When the etch step COF2(g) → COF (on 1 La and 1 O) + F (on 3 La), with the surface's La-O formed (COF2 breaking its C-F bond) on bare (0001) face of hexagonal-phase La₂O₃ (simulation box with 1.20 nm² in-plane area) is calculated with r²SCAN+rVV10 (remark: the saddle covers only a later part of the step; so low a frequency is only rough), the TS imaginary frequency (lower bound) is 160 cm^-1.

We ran r²SCAN+rVV10 on the etch step (*N)2(*NH)Hf(NH2) + HCl(g) → (*N)2(*NH)HfCl + NH3(g) (HCl replacing NH2; Hf in place of the reacting Si atom; the site also has a dative bond to *NH) on β-Si₃N₄(0001) surface with 6.0 NH₂ groups and 6.0 NH groups per nm² (simulation box with 1.50 nm² in-plane area) (remark: the saddle covers only a later part of the step; the saddle may be that of another motion; so low a frequency is only rough) and found that its TS imaginary frequency (lower bound) is 142 cm^-1.

We ran r²SCAN+rVV10 on the etch step (*O)SiF3 + HF(g) + H2O(g) → *OH + H2O(g) + SiF4(g) (HF breaking the last Si-O back bond, with H2O as the proton's relay; once the site has reacted with 2 HF) on amorphous SiO₂ surface with 4.1 fluorine atoms per square nanometer (four-coordinate Si site, Si-F = 1.56/1.57/1.57 Å and Si-O = 1.60 Å in the initial state, 1.60 Å bond dissociates, 1.45 nm² periodic cell) (remark: one patch of a glass that a learned potential made; one site of one small amorphous model; the saddle covers only part of the step; the saddle may be that of another motion; the surface is metastable, as it has a lower form; so low a frequency is only rough) and found that its TS imaginary frequency (lower bound) is 46 cm^-1.